Simulation summary

AlMoO3 (P63/mmc) | r2SCAN+U | G 89 GPa | Young's modulus 234 GPa
half-Heusler PtLuSb (F-43m) | r2SCAN | G 56 GPa | Young's modulus 145 GPa
BaLaThAu3Bi4 (Cc) | r2SCAN | G 32 GPa | Young's modulus 83 GPa
Mo4ReN3 (P3m1) | r2SCAN | G 168 GPa | Young's modulus 435 GPa